DFT results

| Crystal | Space group | Case | Functional | Remark | Result |
|---|---|---|---|---|---|
| ordered Ga0.875Al0.125As | F-43m, #216 | Ru incorporated on the Ga sublattice (Ru_{Ga}), chemically ordered alloy, host site 4a with 4-fold As coordination, d_avg = 2.46 Å, in the growth limit that most favors the defect, μ_Ru = -0.6 eV and μ_Ga = -0.53 eV vs. the elements | r2SCAN with HSE06 band edges | not checked against measurements | formation energy at the VBM for charge state +1 1.59 eV; formation energy at the VBM for charge state 0 2.32 eV; formation energy at the VBM for charge state -1 3.65 eV; formation energy with the Fermi level at midgap 2.32 eV |
| zinc-blende SiGe | F-43m | interstitial Zn, an ordered alloy, charge +1, spin 1/2, about Td symmetry, nucleus: Zn with 4 Si at 2.50 Å and 6 Ge at 2.83 Å, part of the defect and with the most spin | PBEsol on HSE06 geometries | another electronic state than HSE06's; not a gapped ground state in this method; the isotropic part lacks core polarization | ⁶⁷Zn isotropic hyperfine interaction A_iso 1.06 MHz; ⁶⁷Zn anisotropic hyperfine constant b (A∥ = a + 2b) 0.00 MHz |
| TeO2 with an amorphous structure | - | reaction Te-O + H2O → Te-OH + H-O of one molecule with one Te-O bond, empty glass, r(Te–O) = 1.88 Å, one bond chosen for a low product energy, attacked TeO_3, leaving OTe_2, angle to the bond 129° | r2SCAN+rVV10 | a learned potential made the glass | attacked-Te Bader charge 2.35 e; Bader charge of the leaving oxygen -1.15 e |
| amorphous indium gallium zinc oxide with an atomic ratio of In:Ga:Zn = 2:1:1 | - | O atom (bonded to 1 In, 1 Ga and 2 Zn; 3.71 Å from the defect) at interstitial H (charge -1; as a hydroxyl; nearest metals Ga at 2.2 Å, Zn at 2.3 Å, In at 2.4 Å, In at 3.0 Å and In at 3.0 Å) | r2SCAN | not checked against measurements; a learned potential made the glass; it may ionize in a larger cell; metals trap two of the electrons, and in HSE06 such forms are almost never as stable as charge +1; without the cell's charged background, about 0.2 eV higher per unit of positive charge; with the core hole its sign may differ | O 1s BE shift (initial state only) vs. mean O BE of the defect-free film -0.15 eV; initial-state O 1s core-level binding energy shift relative to the same atom in the defect-free structure 0.13 eV |
| clean Ag(111) | - | ordered monolayer of the sulfonic acid C10H5F17O3S (R-SO3H → RSO3* + ½ H2, R = 1H,1H,2H,2H-perfluorodecyl), areal density 2.78 nm⁻², 1-molecule supercell | rev-vdW-DF2 | this kind of calculation missed its lab check | molecular layer thickness, taken as the vertical distance from the uncoated surface's top atom to the layer's top atom, H not counted 13.2 Å |
| the reaction Si2Cl6* → SiCl2SiCl3* + Cl* on Si-terminated PtSi(011) (axes b < a < c) precovered with 17.7 Pt per nm² | - | 1.58 nm² cell | RPBE//rev-vdW-DF2 | the reactant is unbound in this method, so this means little | energy barrier for the surface reaction from the adsorbed initial state 0.35 eV |
| p(2×2)-O/Pt(111) (0.25 ML, fcc hollow) | - | C atom (in C9H9O3Ru; bonded to O and Ru, and to Pt of the surface; C-O 1.17 Å, C-Ru 2.00 Å, C-surface Pt 2.04 Å) of the adsorbed product of the step Ru(dmbd)(CO)3 → C9H9O3Ru* + H* (Ru(dmbd)(CO)3 dissociates at a C-H bond of one of the diene's methyls; dmbd = 2,3-dimethylbutadiene), surface concentration Γ = 0.94 nm⁻² | RPBE ΔSCF on r2SCAN+rVV10 geometries | not checked against measurements; the program warned about the relaxation's electronic state; the product may have lower forms | C 1s core-level shift (CLS), vacuum-referenced by adding the adsorbate-free surface's work function, from the C with bonded neighbors O and Ru in gaseous Ru(dmbd)(CO)3 -1.11 eV |
| amorphous indium gallium zinc oxide with an atomic ratio of In:Ga:Zn = 5:1:6 | - | O atom (neighbours Ga at 1.82 Å (which has 5 O), Zn at 1.94 Å (4 O), In at 2.10 Å (6 O)), quenched sample no. 6, free of defects, convolved with a 1 eV broadening function, energies calibrated on the observed peak of ZnO | r2SCAN with half a core hole | such values missed their lab check; a learned potential made the glass | oxygen K-edge XAS onset (0.25 Mb cross-section threshold) 532.24 eV; intensity-weighted mean energy of the O K-edge absorption (528–548 eV) 538.79 eV; 1st peak energy in O K-XANES (of 4 peaks) 534.4 eV; O K-edge NEXAFS peak energy (2nd peak out of 4) 536.3 eV; O K-edge absorption peak energy (3rd of 4 peaks) 539.0 eV; energy of the 4th of 4 peaks in the oxygen K-edge X-ray absorption spectrum 541.4 eV |
| amorphous Ga-Zn oxide (Ga:Zn = 1:1) | - | O atom (bonded to 2 Ga and 1 Zn; 2.53 Å from the defect) at interstitial H (charge +1; as a hydroxyl; nearest metals Zn at 2.3 Å, Ga at 2.3 Å, Zn at 2.4 Å, Ga at 2.6 Å and Ga at 2.6 Å) | HSE06 on r2SCAN geometries | such values missed their lab check; a learned potential made the glass | C_Q(¹⁷O) 6.14 MHz |
| magnesium monoxide | Fm-3m, #225 | vacancy–N defect pair (Va_{Mg}–N_{O}), charge -1, spin 1, about C2v symmetry, nucleus: Mg with 5 O at 2.01 to 2.09 Å and 1 N at 2.24 Å, 2.24 Å from the atom with the most spin | DD-PBE0 on HSE06 geometries | the isotropic part lacks core polarization | ²⁵Mg Fermi contact term a_iso -0.58 MHz; ²⁵Mg axial hyperfine parameter b (A∥ = a + 2b) -0.93 MHz |
| the reaction MoCp2* → Mo(cyclo[CCHCHCHCH])(Cp)* + H* on Mo/Si-terminated tetragonal MoSi2(110) | - | - | harmonic transition-state theory on RPBE//rev-vdW-DF2 | - | log10 k_fwd (s⁻¹) at 200 °C 9.3; log10 k_fwd (s⁻¹) at 300 °C 9.9; log10 k_fwd (s⁻¹) at 400 °C 10.4 |
| OH-terminated α-cristobalite SiO2(101), 4.9 single SiOH/nm² | - | reaction O-WF5* + H2 → O-WHF4* + HF (co-reactant's ligand exchange; following O-H* + WF6 → O-WF5* + HF; the grafted W is bonded to one O of the surface), A = 1.63 nm² per surface cell | transition-state theory on RPBE//r2SCAN+rVV10 | r2SCAN+rVV10 missed its lab check on barriers | log10 of the gas-surface reaction rate in s⁻¹ per free site at a reactant gas pressure of 1 Torr and 100 °C -22.5; log10 of the gas-surface reaction rate in s⁻¹ per free site at a reactant gas pressure of 1 Torr and 200 °C -17.0; log10 of the gas-surface reaction rate in s⁻¹ per free site at a reactant gas pressure of 1 Torr and 300 °C -13.4; log10 of the gas-surface reaction rate in s⁻¹ per free site at a reactant gas pressure of 1 Torr and 400 °C -11.0 |